At the HSE06 level, the W_Sc defect (next to 2 As, 3 Sb and 1 Te) in Sc4Sb2AsTe [P2/m, no. 10] (1 in 16) (remark: doubtful: it includes the strain energy of another functional's geometry) shows a substitutional energy of 4.87 eV.
At the r2SCAN+rVV10 level, the As_Se defect in Mg3CdSe4 [P-43m, no. 215] (1 in 16) shows a substitutional energy of 3.13 eV.
At the LDA level, the Al_Hg defect (site 1 of 3) in CdHgTe2 [Pm, no. 6] (1 in 6) (remark: doubtful: it includes the strain energy of another functional's geometry) shows a substitutional energy of 0.05 eV.
At the PET-MAD-S 1.6 (machine-learned potential) level, the P_S defect in Pd2InS3 [P-3m1, no. 164] (1 in 18) shows a substitutional energy of 0.61 eV.